[DD-r2SCAN] α-gallium nitride, As_N–N_i, net spin moment: 1 μB for charge 0, 0 μB for charge -1 (remark: the pair isn't bound at some charges): acceptor level (0/-) above E_v = 3.03 eV, acceptor level (0/-) below E_c = 0.66 eV
[DFT-HSE06] alpha-quartz germanium dioxide in P3_121, #152, point defect Pd_Ge (remark: not converged with the cell's size; less sure for a partly filled d or f shell; the host's gap may be too narrow): transition level (3+/0) above E_v = 1.51 eV, transition level (3+/0) below E_c = 4.08 eV
[DFT-HSE06] diamond cubic Si in Fd-3m, Te on Si's site next to a vacancy of Si, in its lowest form at each charge (remark: the spin is unsure): acceptor level (0/-) above E_v = 0.94 eV, pressure coefficient of the energy separation from the VBM up to the (0/-1) level = -29 meV/GPa, pressure coefficient of E_C − ε(0/-1) = 12 meV/GPa
[DFT-HSE06] 3C-SiC in F-43m, Al on Si's site next to a vacancy of C, in its lowest form at each charge (remark: not checked against measurements): donor level (+/0) above E_v = 2.09 eV, pressure coefficient of the energy separation from the VBM up to the (+1/0) level = -1 meV/GPa, pressure coefficient of E_C − ε(+1/0) = -1 meV/GPa
[DFT-HSE06] orthorhombic antimony selenide, point defect I_Se, Wyckoff position 4c, coordinated by 3 Sb at an average distance of 2.76 Å (remark: a lower state may be missing; this method missed its lab check): transition level (+/-) above E_v = 1.23 eV, transition level (+/-) below E_c = 0.21 eV
[DFT-HSE06] diamond-cubic germanium, point defect Li_Ge (remark: an unsure finite-size correction; spin-orbit coupling matters here, and is left out; may be too deep; a charge may not be stable; this method missed its lab check): double acceptor level (-/2-) above E_v = 0.39 eV, double acceptor level (-/2-) below E_c = 0.37 eV, triple acceptor level (2-/3-) above E_v = 0.62 eV, triple acceptor level (2-/3-) below E_c = 0.14 eV
[DD-RSH-CAM] cubic boron arsenide, point defect Nb_B (remark: less sure for a partly filled d or f shell): donor level (+/0) above E_v = 0.67 eV, donor level (+/0) below E_c = 1.12 eV, acceptor level (0/-) above E_v = 1.18 eV, acceptor level (0/-) below E_c = 0.61 eV
[DFT-r2SCAN] zinc-blende gallium arsenide, point defect Pd_Ga, net spin moment: 3 μB for charge 0, 2 μB for charge -1 (remark: the spin is unsure; this method missed its lab check): acceptor level (0/-) above E_v = 0.42 eV, acceptor level (0/-) below E_c = 0.53 eV
[DFT-r2SCAN] Mn dissolved interstitially in amorphous silicon nitride SiN:H with 20% H, average of the lowest-energy sites of the cells (remark: not checked against measurements; the glass is a bond-switching model; the guest binds to a flaw of the glass in some cells): transition level (2+/0) above E_v = 1.49 eV
[r2SCAN+rVV10 + spin-orbit coupling] Se_S + V_S pair on opposite faces of a free-standing 2H-MoS2 monolayer (remark: such values missed their lab check): acceptor level (0/-) above E_v = 1.52 eV, acceptor level (0/-) below E_c = 0.21 eV, defect level ε(0/-1) with respect to the vacuum level = -4.60 eV
[DFT-HSE06] GaAl3P4 in P-43m, #215, point defect Co_Al, ordered alloy (remark: less sure for a partly filled d or f shell; this method missed its lab check): acceptor level (0/-) above E_v = 0.36 eV, acceptor level (0/-) below E_c = 1.94 eV
[DFT-HSE06] HZO in Pc, #7, Mg_Hf–v_O, at an O site coordinated by 2 Hf and 1 Zr (mean distance 2.11 Å), magnetic moment 1 μB in charge state -1 and 0 μB in charge state -2, metastable configuration in charge state -2: double acceptor level (-/2-) above E_v = 4.79 eV, double acceptor level (-/2-) below E_c = 0.83 eV